Computed values

- short-circuited Ni(001)/Hf0.5Zr0.5O2(001)/Ni(001) capacitor with the film in the ferroelectric Pca2_1 phase, 6 cation planes thick, ordered alloy, fcc Ni strained to fit the film, abrupt single-domain model, polarization relative to cubic fluorite, at the interface P points toward: r²SCAN+rVV10 (remark: not checked against measurements) areal density of contacts from the film's Zr to the electrode's Ni 20.8 per nm², shortest length of contacts from the film's Zr to the electrode's Ni 2.56 Å, mean length of contacts from the film's Zr to the electrode's Ni 3.13 Å